PdAuIn2 (space group P-3m1)
functional: r2SCAN meta-GGA
formation energy: -0.41 eV/atom

Rb2NaPbF6 (space group I4/m)
functional: HSE06 hybrid DFT
calculated band gap: 1.28 eV

HfNi2Sn2 (space group #129)
functional: r2SCAN meta-GGA
interband ε2 (3 eV): 14
interband ε2 (5 eV): 9.9

Tl2Au2P2Se6 (space group #12)
functional: r2SCAN+rVV10
mean electron effective mass: 0.30 m_e

FeCo5Ge3 (space group #193)
functional: r2SCAN meta-GGA
states at the Fermi level per eV per atom of its element (Fe 3d): 0.54
states at the Fermi level per eV per atom of its element (Co 3d): 0.60
states at the Fermi level per eV per atom of its element (Ge 4s): 0.017
states at the Fermi level per eV per atom of its element (Ge 4p): 0.14

LiTl4F5 (space group #87)
functional: r2SCAN shifted to the HSE06 gap
onset of direct absorption at 1 per μm: 4.02 eV
calculated onset above band gap: 0.76 eV
onset of direct absorption at 10 per μm: 4.14 eV
direct absorption at 589 nm: 0.00 per μm
efficiency of an ideal solar cell 0.5 μm thick by direct absorption: 0.1 %

TlBa2Ca3Cu4O11 (space group #25)
functional: r2SCAN meta-GGA
mean Bader charge (Tl): 1.38 e
mean Bader charge (Ba): 1.56 e
mean Bader charge (Ca): 1.58 e
mean Bader charge (Cu): 1.08 e
mean Bader charge (O): -1.23 e

CaCo2Mn4O12 (space group #1)
functional: r2SCAN+U+rVV10
bulk over shear modulus: 1.66
longitudinal sound speed: 6.03 km/s
transverse sound speed: 3.49 km/s
mean sound speed: 3.87 km/s
Debye temperature: 521 K
minimum lattice thermal conductivity: 1.5 W/(m K)